Calculated properties

Crystal & Symmetry & System & Method & Remark & Result \\
\hline
gas-phase dissociation NiH(dmamp)⁺ → NiH + dmamp⁺ (rearranged) & - & dmamp: 1-dimethylamino-2-methyl-2-propoxo & ωB97M-V//ωB97X-D3(BJ) & not checked against measurements & D(0 K) 0.32 eV \\
bare Ir(111) surface & - & band of the Ir-H stretch of IrH bonded to 9 Ir (one mode per cell) at the reacting site before the step Br* + H* → HBr (earlier: HBr dissociates at a bond to H), 1.0 nm² cell & rev-vdW-DF2 & - & average length of the stretching bonds 1.607 Å \\
third transition state in the aqueous cleavage of the In-O bond of In(OH)2(H2O)-OIn(OH)2(H2O) (a cluster model of In2O3) by NH2OH (by its O) & - & 3 further explicit waters, etchant at 1 mol/L, a path on which the metal first binds the new group; at this point: In-O breaks & B3LYP-D4/C-PCM & - & imag. freq. (abs. value) 94 cm^-1 \\
a-InGaZnO (In:Ga:Zn = 3:1:2) & - & O atom (bonded to 2 In and 1 Ga; 3.32 Å from the defect) at an O vacancy (charge 0; the missing O was bonded to 2 In, 1 Ga and 1 Zn; nearest metals In at 1.7 Å, Ga at 1.8 Å, In at 2.7 Å, Zn at 2.7 Å and Ga at 3.6 Å) & HSE06 on r²SCAN geometries & such values missed their lab check; a learned potential made the glass & electric quadrupole coupling constant C_Q of the O-17 nucleus 4.65 MHz \\
C & Fd-3m & Ge on C's site next to a vacancy of C, charge -1, spin 1/2, about C2h symmetry, nucleus: C with 4 C at 1.54 to 1.56 Å, 2.46 Å from the atom with the most spin, mean of 4 alike & PBEsol on HSE06 geometries & not a gapped ground state in this method & isotropic HFCC for ¹³C 6.94 MHz; b(¹³C) (where A∥ = a + 2b) 1.49 MHz; atomic spin population (Voronoi partitioning) 0.011 electrons \\
ZrC (zirconium monocarbide) & Fm-3m & vacancy-mediated Re diffusion, on Zr's site, paired with a vacancy of Zr & optB86b-vdW on r²SCAN geometries & not checked against measurements; a lower path may be missing; activation energies built on it missed their lab check & activation energy for migration in three dimensions 5.29 eV; peak energy of the highest impurity–vacancy exchange step, measured from the most strongly bound impurity–vacancy pair 5.00 eV \\
4H-SiC (P63mc) with Sb on 0.781% of the C sites (3.8×10²⁰ cm⁻³) & - & periodic array of neutral dopants, site beside 4 Si (hexagonal), at the undoped r2SCAN lattice, site symmetry 3m, no spin-orbit coupling & LAK on r²SCAN geometries & not checked against measurements; another form is close in energy, and other methods may prefer it; its carriers are neither clearly free nor bound; the valence band edge is ill-defined & theoretical mean position of the Sb p gap level above E_VBM 0.10 eV; theoretical lower edge of the Sb p gap level relative to the VBM -0.15 eV; theoretical E_top(Sb p gap level) − E_VBM 0.33 eV; electron filling of the antimony p level in the bandgap 100 %; Sb p gap level, fraction on Sb 27 % \\
Ge(111) with one H on every top Ge atom after H→Cl exchange of 2.4 per nm² & - & 1.25 nm² cell & r²SCAN+rVV10 & - & mean Bader charge of added Cl bonded to 1 Ge -0.57 e; mean Cl-Ge bond length for added Cl bonded to 1 Ge 2.192 Å \\
clean TiN(100) surface & - & Cl atom (bonded to Si) of intact adsorbed SiH3Cl, coverage 0.86 per nm² & r²SCAN on r²SCAN+rVV10 geometries & at best metastable, as a reacted form is lower & initial-state Bader charge of Cl (no core hole) -0.78 e \\
Cu(acac)2* → Cu(acac)* + acac* step on θ-phase CuAl2(001), Al-terminated, bearing 5.5 adsorbed C2H5 per nm² & - & 1.83 nm² cell, acac: acetylacetonate & harmonic transition-state theory on r²SCAN+rVV10//rev-vdW-DF2 & the same calculation in rev-vdW-DF2 missed its lab check on clean surfaces' barriers; the surface itself rearranges; the layer rearranges into a higher form than its reference, and a lower one may exist; an adsorbed state may be short-lived; it may split as it lands; may be too fast, as any rise to the separated fragments isn't counted & base-10 logarithm of the forward reaction rate constant in s⁻¹ at 300 °C 9.0; base-10 logarithm of the forward reaction rate constant in s⁻¹ at 400 °C 9.7 \\
low-density non-crystalline InGaZnO4 (mass density 4.75 g/cm³) & - & Zn atom (neighbours O at 2.05, 2.06, 2.07, 2.08 and 2.17 Å; nearest metal Ga at 2.82 Å; 3.05 Å from the defect) at an O vacancy with one H 3.6 Å away (charge 0; as H on metal; the missing O was bonded to 1 In, 2 Ga and 1 Zn; the metals nearest to the vacant site are Ga at 1.8 Å, Zn at 2.7 Å, Ga at 3.0 Å, Ga at 3.4 Å and Ga at 3.7 Å) & HSE06 on r²SCAN geometries & not checked against measurements; a learned potential made the glass; the isotropic part lacks core polarization; this form is never the stable one in HSE06 & zinc-67 isotropic hyperfine constant 7.9 MHz; principal value of A(⁶⁷Zn) with the smallest magnitude 7.3 MHz; ⁶⁷Zn hyperfine tensor eigenvalue of second-largest magnitude 7.6 MHz; ⁶⁷Zn hyperfine principal value (largest in magnitude) 8.7 MHz \\
diamond cubic Si & Fd-3m & Zn on Si's site next to interstitial C, net spin 0 μB at charge 0 and 1 μB at charge -1, in a metastable form at charge 0 & HSE06 hybrid DFT & the same atoms are lower as another defect; such values missed their lab check & emission FWHM at 0 K for electron capture in charge state 0 0.10 eV; emission linewidth at 0 K for hole capture by the -1 charge state 0.10 eV \\
Si-O bond cleavage in Si(OH)3-OH by H3PO4 in aqueous solution & - & 2 further explicit waters, etchant at 1 mol/L, associative path & DLPNO-CCSD(T)/CBS//B3LYP-D4 plus ωB97M-V/SMD solvation & this method missed its lab check; the change with temperature is unreliable & common logarithm of the transition-state theory (TST) rate per bond per second in 1 molar etchant at 80 °C 2.1; common logarithm of the transition-state theory (TST) rate per bond per second in 1 molar etchant at 160 °C 2.2 \\
aqueous Ge–Ge hydrolysis of the germanium model cluster Ge(GeH3)(OH)2–GeH3 & - & 1 further explicit water, in pure water, direct path with no adduct & PBE0-D3(BJ)/SMD//B3LYP-D4 & this method missed its lab check; ωB97M-V's barriers for Ge and SiGe are far above those from measured etch rates & overall free-energy barrier ΔG‡ (25 °C, largest climb from the reactants or any earlier minimum) 152.0 kJ/mol; log10(k_Eyring/s⁻¹) per bond at 25 °C in pure water -13.8 \\
GaN(10-10), otherwise clean, with a single In in the closest top site of the same kind not bonded to the site & - & reaction NH3(g) + CH3* → NH2* + CH4(g) (exchange with a surface group; the molecule's H atom bonds to the surface group's C atom, and the rest of the molecule stays on the surface) at a surface Ga atom, a neighbouring N bears H, 1.32 nm² cell & ωB97M-V//r²SCAN+rVV10 & not checked against measurements & reactant adsorption energy (negative if bound) -1.63 eV; E_rxn (separated products vs. separated reactants) -0.94 eV; reaction energy excluding product desorption (separated reactants to adsorbed products) -1.24 eV; desorption energy of the gaseous product 0.31 eV \\
β-Si3N4(0001) with 6.0 × 10¹⁴ NH2/cm² and 6.0 × 10¹⁴ NH/cm² & - & etch step (*N)SiF3 + Cl2(g) → *NCl + SiClF3(g) (Cl2 breaking the last Si-N back bond; once the site has reacted with 2 HF; the site also has a dative bond), 1.50 nm² cell & RPBE//r²SCAN+rVV10 & r2SCAN+rVV10 missed its lab check on barriers; a higher saddle may lie on the way; a lower path may exist; other bonds change too; the reference surface relaxed to a lower form & E(TS) − E(adsorbed reactants) 1.44 eV; transition-state energy relative to the separated reactants 1.48 eV; effective barrier (largest energy rise from an earlier to a later state along the pathway, including desorption) 1.48 eV \\
tetragonal zirconium dioxide & - & Zn-for-Zr substitution (Zn_Zr) & r2SCAN meta-GGA & this charge state isn't settled & closest zinc–oxygen distance, charge state +3 1.91 Å; distance of the Zn atom from the lattice site, charge +3 0.69 Å; closest zinc–oxygen distance, charge state +1 1.95 Å; distance of the Zn atom from the lattice site, charge +1 0.28 Å \\
clean anatase TiO2(101) & - & O atom (bonded to C, and to Ti of the surface; accepting an H bond from O) of intact adsorbed hexafluoroacetylacetone (enol), coverage 0.86 per nm² & r²SCAN+rVV10 & at best metastable, as a reacted form is lower & oxygen–carbon bond length 1.33 Å; O–Ti bond length to the surface 1.93 Å; H···A contact length of the accepted hydrogen bond (D = O) 2.21 Å; vertical distance above the highest heavy atom of the adsorbate-free surface 1.1 Å \\
single Zr adatom at a triangular-microfacet step edge (B step) on the (111) face of Al & - & - & transition-state theory on PBEsol with r²SCAN+rVV10's prefactor & the same calculation in r2SCAN+rVV10 missed its lab check on barriers; the search for paths was incomplete; a lower site may have been missed; the adatom is metastable, as it's lower once it enters or rearranges the surface; a saddle lies slightly off the traced path; the prefactor is assumed, and may be tenfold off & ledge-diffusion hop rate per path along the step bottom at 25 °C 9e+09 s⁻¹; ledge-diffusion hop rate per path along the step bottom at 100 °C 2.7e+10 s⁻¹; ledge-diffusion hop rate per path along the step bottom at 250 °C 9.2e+10 s⁻¹ \\
InSb (space group F-43m) doped with 2.3×10²⁰ cm⁻³ Ge occupying 1.56% of the In sublattice & - & periodic array of neutral dopants, at the undoped r2SCAN+rVV10 lattice, no spin-orbit coupling & r2SCAN meta-GGA & not checked against measurements; its carriers are neither clearly free nor bound; the conduction band edge is ill-defined & E(lowest split CBM level, doped) − E_CBM(undoped) -0.138 eV; fraction of conduction-band-edge spectral weight in the lowest of the split levels 81 %; shift with doping of the next-to-lowest level of the split conduction band minimum (CBM) 0.366 eV; spectral weight (split conduction band edge, 2nd-lowest level) 16 % \\
interstitial Y in amorphous Ti37Al27C36 & - & relaxed from the largest voids, mean over sites & RPBE on r²SCAN geometries & not checked against measurements; a learned potential made the glass & solution energy referenced to bulk Y -0.04 eV \\
amorphous InZnO_x (In/Zn = 1/5) & - & O atom (of a hydroxyl; neighbours Zn at 1.98 Å (which has 4 O), Zn at 2.00 Å (4 O), Zn at 2.13 Å (4 O); H at 0.968 Å; 0.97 Å from the defect) at interstitial H (charge +1; as a hydroxyl; nearest metals Zn at 2.5 Å, Zn at 2.5 Å, Zn at 2.6 Å, Zn at 2.7 Å and Zn at 2.8 Å), 1 eV broadening, energy scale calibrated to ZnO's measured peak & r²SCAN with a full core hole & such values missed their lab check; a learned potential made the glass; includes a lasting rearrangement of the glass & onset energy of the oxygen K-edge NEXAFS spectrum at the 0.25 Mb level 533.21 eV; E_centroid (O K-edge XAS, 528–548 eV) 539.48 eV; energy of the 1st of 3 peaks in the oxygen K-edge X-ray absorption spectrum 536.5 eV; energy of the 2nd of 3 peaks in the O K-edge XANES 538.7 eV; E_peak (O K-edge absorption, peak 3 of 3) 542.6 eV \\
O(2×2)/Ru(0001) surface with hcp-site O at 1/4 ML coverage & - & Ni atom (bonded to 4 C, and to 3 Ru of the surface) of intact adsorbed NiCp2, coverage 0.99 per nm² & PBEsol ΔSCF on r²SCAN+rVV10 geometries & not checked against measurements; partly dissociated, with a bond stretched by over 18%; less sure for a transition metal in a compound & XPS chemical shift of Ni 2p3/2 vs. Ni bonded to 4 C in Ni(CO)4(g) (adsorbate-free surface work function added) -4.65 eV \\
a-InGaZnO (In:Ga:Zn = 3:1:1) & - & In atom (bonded to 6 O; 3.71 Å from the defect) at an O vacancy holding one H (charge +1; as H on metal; the missing O was bonded to 4 In; nearest metals In at 2.1 Å, In at 2.2 Å, In at 2.6 Å, In at 2.6 Å and In at 3.7 Å) & r2SCAN meta-GGA & such values missed their lab check, which had only other elements; a learned potential made the glass; the sign means little, as η is near 1 & ¹¹⁵In quadrupole coupling C_Q (eQV_zz/h) 183 MHz; EFG tensor asymmetry 0.96 \\
amine-functionalized monoclinic HfO2(001) bearing 3.8 bridging NH2 and 3.8 bridging OH groups per square nanometer & - & P atom (bonded to 3 H, and to Hf of the surface) of intact adsorbed PH3, coverage 0.95 per nm² & PBEsol ΔSCF on r²SCAN+rVV10 geometries & not checked against measurements; the surface is metastable, as it has a lower form & shift in P 2p3/2 core ionisation energy relative to phosphorus attached to 3 H in PH3 gas -1.04 eV \\
ZrSi2 (zirconium disilicide) & Cmcm & Cd_i diffusion, axes c < a < b & optB86b-vdW on r²SCAN geometries & not checked against measurements & activation energy for migration in the [001] direction 1.05 eV; migration energy in the (010) plane 1.08 eV; upper bound on the 3D migration barrier 3.33 eV; solution energy at the highest saddle point, relative to bulk Cd 4.88 eV \\
pristine Cu(110) & - & surface Cu atom (bonded to 7 Cu, and to Cl and Mo of the adsorbate; level with the adsorbate-free surface's top heavy atom) beside the adsorbed product of the step MoO2Cl2 → MoO2Cl* + Cl*, coverage 0.93 per nm² & RPBE ΔSCF on r²SCAN+rVV10 geometries & its lab check passed, but had no case like this; not fully relaxed in its magnetic state; the product may have lower forms & BE(Cu 2p3/2) relative to the Fermi edge with single-line experimental calibration 932.74 eV; XPS chemical shift of Cu 2p3/2 from the substrate component -0.07 eV \\
amorphous Al2O3 on amorphous In3GaZn2O8 & - & Al atom (bonded to 5 O at 1.85 to 1.91 Å; 2.4 Å from the defect's centre; 0.7 Å into the amorphous Al2O3 from the interface) at an O vacancy (charge +2; 0.4 Å into the amorphous Al2O3 from the interface) in a stack & HSE06 ΔSCF & atoms' shifts narrowly missed their lab check; one small model of the interface; includes a wider rearrangement of the stack; the frozen core made Al's shifts 12% off in test molecules & defect-induced shift in the Al 2p binding energy of the same atom 0.54 eV \\
Ti & P63/mmc & Li migration by the interstitial mechanism & RPBE on r²SCAN geometries & not checked against measurements; a lower path may be missing; activation energies built on it missed their lab check & activation energy for migration in the [001] direction 0.14 eV; upper bound on the 3D migration barrier 0.38 eV \\
aqueous-phase reaction between H2O2 and Si(OH)3(OSiF2(OH)) producing SiF2(OH)(OOH) and Si(OH)4 & - & undissociated molecules at 1 mol/L in pure water, no explicit solvent & r²SCAN-D4/SMD//B3LYP-D4 & checked against only a few measurements & ΔG_rxn at 25 °C 29.8 kJ/mol \\
gaseous RhCp(C2H4)(CO) & - & name: carbonyl(cyclopentadienyl)(ethylene)rhodium & G0W0@ωB97X-D3(BJ)//ωB97X-D3(BJ) & not checked against measurements & binding energy of the occupied level numbered 1 from the HOMO, degenerate sets counted once 7.5 eV; binding energy of the occupied level numbered 2 from the HOMO, degenerate sets counted once 8.2 eV; binding energy of the occupied level numbered 3 from the HOMO, degenerate sets counted once 9.2 eV; binding energy of the occupied level numbered 4 from the HOMO, degenerate sets counted once 9.3 eV; binding energy of the occupied level numbered 5 from the HOMO, degenerate sets counted once 9.4 eV; binding energy of the occupied level numbered 6 from the HOMO, degenerate sets counted once 10.4 eV \\
the reaction HF* + O* → OH* + F* on Al/Cu-terminated η2-CuAl(001) (axes b < c < a) & - & - & RPBE//rev-vdW-DF2 & - & E_a relative to separately adsorbed reactants 0.09 eV \\